InPt3 (P63/mmc) was studied in DFT-r2SCAN, where its ΔH_f equals -0.38 eV per atom.
Within rVV10, C15 LaRh2 (Fd-3m) is found to have a ΔH_f of -0.69 eV per atom.
Within PET-OMat-S (machine-learned potential), SnFeMn2 (F-43m) is found to have a ΔH_f of 0.10 eV per atom.
FeNbF6 (Fm-3m) was studied in DFT-PBEsol, where its ΔH_f equals -2.58 eV per atom.
Within DFT-HSE06, AlHf4 (I4/m) is found to have a ΔH_f of -0.10 eV per atom.
Cd2BaGe2 (I4/mmm) was studied in WC, where its ΔH_f equals -0.40 eV per atom.
Within WC, Cd2HgSTe2 (C2) (remark: doubtful: it includes the strain energy of another functional's geometry) is found to have a ΔH_f of -0.29 eV per atom.
In4Sc3Lu (I4/mmm) was studied in DFT-PBEsol, where its ΔH_f equals -0.48 eV per atom.
Within DFT-r2SCAN, PdCa4 (Pm-3m) is found to have a ΔH_f of -0.30 eV per atom.
Nb4MoN5 (Amm2) was studied in SCAN+rVV10 (remark: doubtful: it includes the strain energy of another functional's geometry), where its ΔH_f equals -1.24 eV per atom.
Sn2Hg2MgSe5 (R3m) was studied in DFT-r2SCAN, where its ΔH_f equals -0.49 eV per atom.
Within SOGGA, LuSeF (Cmcm) (remark: doubtful: it includes the strain energy of another functional's geometry) is found to have a ΔH_f of -2.72 eV per atom.
Within r2SCAN+SOC, CaRu2C2 (Fddd) is found to have a ΔH_f of -0.18 eV per atom.
Within DFT-r2SCAN, BiRhSe (P213) is found to have a ΔH_f of -0.48 eV per atom.
In4GaAs3Sb2 (R3m) was studied in DFT-r2SCAN, where its ΔH_f equals -0.31 eV per atom.
Within DFT-PBEsol, PtTaS3Se (P3m1) (remark: doubtful: it includes the strain energy of another functional's geometry) is found to have a ΔH_f of -0.72 eV per atom.